gaseous FeF2(CO)⁺, sextet, cation of: carbonyldifluoroiron
functional: ωB97X-D3(BJ)
Hirshfeld charge q(Fe): 0.98 e
Hirshfeld (stockholder) charge of each F atom: -0.16 e
Hirshfeld charge on the CO ligand: 0.35 e
unpaired spin population on iron from Hirshfeld analysis: 4.22
unpaired spin population on each fluorine from Hirshfeld analysis: 0.35
sum of Hirshfeld spin populations on C and O of the carbonyl ligand: 0.08

gaseous FeCpEt(CO), name: carbonyl(cyclopentadienyl)(ethyl)iron
functional: ωB97X-D3(BJ)
remark: a ground state's spin is unsure
Hirshfeld charge q(Fe): 0.04 e
Hirshfeld charge of the cyclopentadienyl ligand: 0.03 e
Hirshfeld fragment charge of C2H5: -0.03 e
Hirshfeld charge on the CO ligand: -0.04 e